Within PBE, a nanosheet of Sb₃ScSe₂Te₄ (remark: doubtful) is found to have an average electron effective mass of 0.15 m0.

Pb₃SSeTe in Cm, no. 8 was studied in RPBE (remark: doubtful), where its average electron effective mass equals 0.25 m0.

Na2OsO4 in P-62m (-3.6% biaxial strain in the (0001) plane) was studied in GLLB-SC, where its average electron effective mass equals 8.13 m0.

YIn₃O₆ in R3, no. 146 was studied in PBEsol, where its average electron effective mass equals 0.26 m0.

K₂CuSb in Cmcm, no. 63 ((001) biaxial strain, ε = +1%) was studied in r2SCAN, where its average electron effective mass equals 0.42 m0.

AgBiO₂ in C2/m, no. 12 was studied in AM05, where its average electron effective mass equals 0.37 m0.

Within PBE, ordered BaHf₀.₅Zr₀.₅O₃ in Fm3̄m, no. 225 is found to have an average electron effective mass of 0.46 m0.

Within r2SCAN+rVV10, ordered Cd₀.₅Zn₀.₅SnO₂ in Imm2, no. 44 (P = 6 GPa) is found to have an average electron effective mass of 0.66 m0.

Within PBE+D3(BJ), WMo2S6 in Cm (+3% biaxial strain in the (001) plane) (remark: doubtful) is found to have an average electron effective mass of 0.54 m0.

Within PBE+D3(BJ), Ca₂Mg₂OF₆ in Pmmn, no. 59 ((001) biaxial strain, ε = -2%) is found to have an average electron effective mass of 0.52 m0.

Within PBEsol, SnWO5 in I4mm (remark: doubtful) is found to have an average electron effective mass of 1.09 m0.

Within PBE, BaCaAsI in Pmm2, no. 25 is found to have an average electron effective mass of 0.31 m0.

ordered Mg₀.₅Zn₀.₅Se in Cm, no. 8 (-2.4% uniaxial strain parallel to [001]) was studied in PBEsol, where its average electron effective mass equals 0.14 m0.

Within PBEsol, MgZn₅Te₆ in R3, no. 146 is found to have an average electron effective mass of 0.10 m0.

Within LDA, Bi4S3Te3 in Cm (+2.4% biaxial strain in the (100) plane) is found to have an average electron effective mass of 0.40 m0.

Within mBJ, ScGa₃O₆ in Cm, no. 8 is found to have an average electron effective mass of 0.42 m0.

Within SCAN, ordered InSe₀.₇₅S₀.₂₅ in P3m1, no. 156 (ordered P3m1 structure with 0% unlike-atom pairs) is found to have an average electron effective mass of 0.11 m0.

Within rSCAN, Pb₃F₅I in Cmc2₁, no. 36 (P = 4.5 GPa) (remark: doubtful) is found to have an average electron effective mass of 0.82 m0.

Within GLLB-SC, ordered Ga₀.₅Al₀.₅N in P3m1, no. 156 is found to have an average electron effective mass of 0.25 m0.

Within r2SCAN, ordered GeS₀.₅Te₀.₅ in Cm, no. 8 ((001) biaxial strain, ε = +2%) (remark: doubtful: the gap is so narrow that the bands may be inverted) is found to have an average electron effective mass of 0.25 m0.

In₄AlGaSe₃S₃ in Cm, no. 8 was studied in r2SCAN (remark: doubtful), where its average electron effective mass equals 0.27 m0.

GaB₅N₆ in P6̄2m, no. 189 (-2.4% biaxial strain in (112̄0), no Poisson relaxation) was studied in GFN1-xTB (tight binding) (remark: doubtful: it relaxed to a cell whose proportions differ from the given one's by over 8%), where its average electron effective mass equals 1.20 m0.

Within PBE, CdHgBeTe₃ in P3m1, no. 156 (-0.75% uniaxial strain parallel to [11̄00]) is found to have an average electron effective mass of 0.05 m0.

TiSi₃O₈ in Cmmm, no. 65 ((100) biaxial strain, ε = -0.8%) was studied in LDA, where its average electron effective mass equals 1.70 m0.